| compound | symmetry | system | functional | remark | surface energy [J/m2] |
|---|---|---|---|---|---|
| WIrO4 | Cmmm | (010) surface, 13.4 Å film | GGA-PBE | doubtful: it includes the strain energy of another functional's geometry | 0.8 |
| Ni2GeSi | Pmc2_1 | (010) surface, slab thickness = 16.9 Å | BLYP | doubtful: it includes the strain energy of another functional's geometry | 1.3 |
| GaAl3S6 | Cm | (010) surface, 5.4 Å film | GGA-PBEsol | - | 0.4 |
| WMoN (tungsten molybdenum nitride) | Imma | (110) surface, slab thickness = 7.4 Å | MACE-MPA-0 (machine-learned potential) | - | 2.3 |
| TaZrN | P4/nmm | (100) surface, 7.7 Å film | GGA-PBEsol | - | 2.4 |
| Sn3SeTe2 | P-3m1 | (10-10) surface, slab thickness = 3.8 Å | GGA-PBE | doubtful: it includes the strain energy of another functional's geometry | 0.4 |
| HfZr3O8 (hafnium zirconium oxide) | Immm | (001) surface, slab thickness = 10.4 Å | AM05 | doubtful: it includes the strain energy of another functional's geometry | 1.1 |
| intermetallic Zr2IrAuSn2 | R3m | (11-20) surface, slab thickness = 6.8 Å | r²SCAN | doubtful: it includes the strain energy of another functional's geometry | 1.8 |